[DFT (r2SCAN)] Pb₂Fr₅F₉ in #139: average volume per atom = 26.4 Å^3/atom
[DFT (r2SCAN)] Ir₂CoW in #63: formation energy from the elements = -0.25 eV atom⁻¹
[DFT (r2SCAN)] SnAu₅K₄ in #12, nonmagnetic calculation: density = 7.42 g/cm³, cohesive energy (E_coh) = 2.72 eV atom⁻¹, density of states at the Fermi energy = 0.22 per eV per atom
[DFT (PBE)] OsBaK₂O₆ in #14: average volume per atom = 17.2 Å^3/atom
[DFT (r2SCAN)] VFeCoO₄ in #74: formation energy from the elements = -1.89 eV atom⁻¹
[DFT (r2SCAN)] U₂N₂Te in #139: energy release (−ΔE) for reaction with water ice = 1.12 eV per molecule
[r2SCAN+U] CrGe₂O₆ in #136: calculated energy gap = 0.70 eV
[PBEsol+DMFT at 600 K, paramagnetic] Na6PdI8 in Fm-3m, double counting: following, kelvin: 600: largest screened local moment along one axis from paramagnetic DMFT = 1.1 Bohr magnetons, largest single-axis instantaneous local moment from dynamical mean-field theory = 1.27 Bohr magnetons
[r2SCAN+D4] CH₃SCl₃ in #2: crystal lattice energy = 78.3 kJ mol⁻¹, E_latt (no dispersion correction) = 47.3 kJ mol⁻¹
[hybrid DFT (HSE06)] RbCsTe₃ in #36: calculated smallest direct band-gap energy Eg,dir = 1.15 eV
[DFT (PBE)] Sr2MnTaO6 in I4/m: average volume per atom = 12.8 Å^3/atom
[DFT (r2SCAN)] γ′-Fe4N in Pm-3m: total magnetic moment per atom = 2.18 μB per atom; vs experiment: saturation moment per atom = 1.8 μB (γ', 0 K)
[DFT (r2SCAN)] Rh₃TaB in #221: density = 12.35 g/cm³, cohesive energy (E_coh) = 6.39 eV atom⁻¹, density of states at the Fermi energy = 1.02 per eV per atom
[HSEsol] chalcopyrite AgGaS2 in I-42d: formation energy from the elements = -0.64 eV atom⁻¹; vs experiment: formation enthalpy = -302.8 kJ/mol (298 K, EMF)
[PBEsol+DMFT at 600 K with a fixed double counting, paramagnetic] IrCoMnSi in #216, double counting: fixed, kelvin: 600: band gap of the paramagnetic state from DMFT = 0.0 eV, largest screened local moment along one axis from paramagnetic DMFT = 3.5 Bohr magnetons, largest single-axis instantaneous local moment from dynamical mean-field theory = 3.68 Bohr magnetons
[RPBE] B2O3 in Fdd2, compare: structure: RPBE band gap = 5.85 eV; vs experiment: B2O3 (α, hexagonal, P3121): band gap = 9.0 eV